HSE06+D3(BJ) run on O dangling bond (backed by one Si) with added H near the interface of amorphous SiO2 on monolayer MoS2, 2.4 Å into the a-SiO₂ from interface 2 (remark: one site in one model; a lower structure may be missing; this method missed its lab check) finished: binding energy (positive if bound) relative to interstitial H 5.1 Å into the amorphous SiO2 (Fermi level at the VBM of monolayer MoS2) = 3.00 eV, binding energy (positive if bound) relative to interstitial H 5.1 Å into the amorphous SiO2 (Fermi level at mid-gap of monolayer MoS2) = 3.58 eV, binding energy (positive if bound) relative to interstitial H 5.1 Å into the amorphous SiO2 (Fermi level at the CBM of monolayer MoS2) = 3.13 eV